Computed values

According to r2SCAN+rVV10, a free-standing (101) slab of polar orthorhombic (Pca21) HfO2 with 8 cation layers (polar axis c, at +3% biaxial strain, bare) (remark: not checked against measurements; it may have no barrier to the lower form; only metastable) has a ⟨d_bond⟩ in cation layer 1 from the P+ face of 2.032 angstrom, a ⟨d_bond⟩ in cation layer 2 from the P+ face of 2.119 angstrom, a ⟨d_bond⟩ in cation layer 3 from the P+ face of 2.127 angstrom, a ⟨d_bond⟩ in cation layer 4 from the P+ face of 2.119 angstrom, a ⟨d_bond⟩ in cation layer 5 from the P+ face of 2.127 angstrom and a ⟨d_bond⟩ in cation layer 6 from the P+ face of 2.157 angstrom.

According to r2SCAN+rVV10, a free-standing (101) slab of tetragonal (P42/nmc) Hf0.5Zr0.5O2 with 2 cation layers (indexed on a 3.6 × 3.6 × 5.2 Å cell, Hf and Zr in alternate planes, in-plane lattice relaxed, with areas as cut, bare) (remark: not checked against measurements; the film left that phase as it relaxed, and what it became depends on the search) has a mean metal–ligand bond distance ⟨d⟩ in metal layer 1 numbered from the surface and averaged over the two faces of 2.148 angstrom.